First-principles data

r²SCAN gives beta-trizinc bis(orthophosphate) [P21/c] a number of electrons in occupied 3d states per Zn atom of 9.9, a Zn 3d-band center vs. VBM (occupied states) of -4.07 eV, a number of electrons in occupied 3p states per P atom of 1.0, a P 3p-band center vs. VBM (occupied states) of -5.24 eV, a number of electrons in occupied 2p states per O atom of 5.2 and an O 2p-band center vs. VBM (occupied states) of -3.10 eV.